Computed values

compound & symmetry & case & functional & remark & enthalpy of formation [eV per atom] \\
\hline
Hf$_2$Fe$_4$SnC & #123 & - & PET-OMat-S (machine-learned potential) & - & 0.37 \\
TaVC$_2$ & #123 & - & MACE-MPA-0 (machine-learned potential) & - & -0.55 \\
Pt$_4$NiGe$_5$ & #156 & - & SevenNet-l3i5 (machine-learned potential) & - & -0.35 \\
GaGeSbTe$_4$ & #119 & - & r²SCAN & - & -0.01 \\
Hf$_2$Mo$_2$S$_3$Te$_5$ & #6 & - & DFT-LDA & doubtful: it includes the strain energy of another functional's geometry & -0.69 \\
TaNbSe5 & Amm2 & - & GGA-PBE & - & -0.39 \\
Nb$_4$CoP & #124 & - & GGA-PBE & - & -0.46 \\
niobium(IV) telluride & - & 2D sheet & GGA-PBE & doubtful: it includes the strain energy of another functional's geometry & -0.41 \\
Li2ZrMoO6 & R3 & - & GGA-PBE & - & -2.48 \\
Pb$_2$Cd$_4$Se$_3$Te$_3$ & #156 & - & DFT-LDA & - & -0.25 \\
FeCo$_2$Mn & #99 & - & GGA-PBE & doubtful & 0.06 \\
LiAg$_3$I$_4$ & #12 & - & GGA-PBE & - & -0.53 \\
Pb$_2$HfTiO$_6$ & #123 & - & GGA-PBE & doubtful: it includes the strain energy of another functional's geometry & -2.43 \\
SnGeSe$_2$ & #6 & - & PET-OMat-S (machine-learned potential) & - & -0.33 \\
TiTa$_3$Ru$_4$ & #65 & - & GGA-PBE & - & -0.41 \\
Sc$_2$TiSiO$_7$ & #8 & - & SevenNet-l3i5 (machine-learned potential) & - & -3.22 \\
VTiGe2 & Cmmm & - & GGA-PBE & - & -0.27 \\
Al$_4$Ga$_4$Sb$_5$As$_3$ & #156 & - & PBE+D3 & doubtful: it includes the strain energy of another functional's geometry & -0.22 \\
LaYSc$_2$O$_6$ & #121 & - & DFT-LDA & doubtful: it includes the strain energy of another functional's geometry & -3.81 \\
GeBiSb3Se7 & P3m1 & - & PET-OMAD-S (machine-learned potential) & doubtful: it includes the strain energy of another functional's geometry & -0.27 \\
Nb2OC & Imm2 & - & SevenNet-0 (machine-learned potential) & - & -0.94 \\
β-Sn3N4 & P63/m & - & GGA-PBE & doubtful: it includes the strain energy of another functional's geometry & 0.35 \\
AgInSn & F-43m & - & GGA-PBE & - & 0.10 \\
ZrHfSi2 & P21/m & - & r²SCAN & - & -0.92 \\
Cd$_2$SeTe & #156 & - & AM05 & - & -0.39 \\
lutetium nickel borocarbide & #139 & - & GGA-PBE & - & -0.52 \\
MgCdZn$_2$O$_4$ & #156 & ordered, space group P3m1, 10% unlike pairs & MACE-MPA-0 (machine-learned potential) & - & -1.73 \\
NaCdO$_2$ & #166 & - & GGA-PBEsol & - & -0.97 \\
TiFePtNi & #47 & - & GGA-PBE & - & -0.55 \\
TaCrN$_2$ & #44 & - & WC & doubtful: it includes the strain energy of another functional's geometry & -1.22 \\
BaPbAsI & #25 & - & GGA-PBE & - & -0.73 \\
MoReSSe$_3$ & #156 & - & GGA-PBE & doubtful: it includes the strain energy of another functional's geometry & -0.40 \\